Simulation summary

TlCdInBr6(11-20) surface [P312], 14.0 Å film by r2SCAN+SOC → conduction band minimum below the vacuum level 4.17 eV
ordered In0.25Al0.75Sb(11-20) surface [R3m], 4.4 Å film by N12 → conduction band minimum below the vacuum level 3.34 eV
ordered MgSe0.5Te0.5(11-20) surface [R-3m], 10.0 Å film by GGA-PBEsol → conduction band minimum below the vacuum level 4.26 eV
GaAlSe3 [C2/m], two-dimensional structure, 2 layers by vdW-DF-C09 → conduction band minimum below the vacuum level 4.47 eV
Sr3As2 [Immm], (100) surface, 9.1 Å film by mTASK → conduction band minimum below the vacuum level 0.97 eV
K2AuCoO4(010) surface [Amm2], 11.1 Å film by r²SCAN → conduction band minimum below the vacuum level 2.97 eV
ordered In0.2Al0.8N(100) surface [I-4], 7.1 Å film by r2SCAN+SOC → conduction band minimum below the vacuum level 5.08 eV
CaMnCl4 [P2/m], two-dimensional structure, 1 layer by DFT-LDA → conduction band minimum below the vacuum level 4.62 eV